First-principles data

compound  space group  system  theory  result
LaPtGaSi  Cmcm  -  rev-vdW-DF2  density of states within about 0.2 eV of the Fermi level 0.425 states/eV per atom
B2 lead telluride  -  under an applied pressure of 3 GPa  BEEF-vdW  density of states within about 0.2 eV of the Fermi level 0.617 states/eV per atom; mean Fermi velocity 6.057 10⁵ m/s